A neutral O-site vacancy in ilmenite-type MgMnO3 was studied in r2SCAN, where its change in total supercell magnetisation on introducing a vacancy equals 0.00 μB.
Pb2HgO2I2 in C2/m was studied in optB86b-vdW, where its volume per atom equals 25.8 Å³ per atom.
LaPd5(21-30) in P6/mmm was studied in r2SCAN, where its work function φ equals 3.90 eV.
Within HSE06+MBD-FI (on r2SCAN+D4's structures), NbS3-I (scheme: MBD-FI, parts: layers) is found to have an E_exf (HSE06+MBD-FI) of 17.2 meV Å⁻².
Within G0W0 with spin-orbit coupling, BeSnP2 in I-42d is found to have a calculated band-gap energy of 1.80 eV.
Within r2SCAN, the (10-11) surface of NiAs-type MnSb in P63/mmc is found to have a surface energy per unit area of 0.79 J/m2.
Substitutional Bi on the Te site in wurtzite CdTe in P63mc was studied in r2SCAN+rVV10, against HSE06's band edges, where its acceptor level position above Ev equals 0.68 eV and its depth of the defect's deepest level from the nearer band edge equals 0.68 eV.
H in an interstitial position in Sn5Te7 in C2/m was studied in r2SCAN+rVV10, where its interstitial hydrogen binding energy equals -0.42 eV, its change in cell volume induced by one extra hydrogen atom equals 7.7 Å3 and its H-induced change in net cell magnetic moment (one atom added) equals 0.00 μB.
Within r2SCAN+rVV10, Y3Zr2Sb3(11-22) in P63/mcm is found to have a surface energy per unit area of 1.43 J/m2.
YAgS2(11-20) in R3m was studied in r2SCAN (remark: on (11−20), next to S and Y), where its H2 dissociation barrier relative to the adsorbed molecule at the r2SCAN level equals 1.23 eV, its H2 dissociation barrier starting from the gas-phase molecule at the r2SCAN level equals 1.045 eV, its r2SCAN dissociative adsorption energy of H2 (adjacent fragments) equals 1.02 eV and its r2SCAN transition-state energy for H2 dissociation equals 1.05 eV.
ScFe6Ge6 in P6/mmm was studied in r2SCAN, where its calculated density equals 7.53 g cm⁻³, its energy relative to competing phases equals -13 meV/atom, its E_coh per atom equals 4.46 eV atom⁻¹ and its N(EF) equals 0.41 per eV per atom.
TlSmW2O8 in C2/c was studied in HSE06 (remark: 4f levels left out), where its calculated band-gap energy equals 4.35 eV.